Computed values

Compound	Functional	Remark	Dissociation energy (T = 0 K) [eV]
gas-phase dissociation SnH3(iPr)⁻ → SnH3⁻ + iPr	ωB97M-V//ωB97X-D3(BJ)	not checked against measurements; the ion is at best metastable	0.15
NO⁻ + Rh(CO)2 fragmentation channel of gas-phase Rh(CO)2(NO)⁻	ωB97M-V//ωB97X-D3(BJ)	not checked against measurements; unsure, as CCSD(T) disagrees	3.33
the gas-phase dissociation MoCl3(OiPr)⁺ → MoCl2(OiPr) + Cl⁺	ωB97M-V//ωB97X-D3(BJ)	not checked against measurements	8.34
the gas-phase dissociation GeF4(NMe3)⁻ → GeF3(NMe3) + F⁻	ωB97M-V//ωB97X-D3(BJ)	not checked against measurements	2.65